{"formula": "TlTmTe2", "sg": "R-3m", "xc": "HSE06+D3", "formation energy per atom [eV atom⁻¹]": -1.19}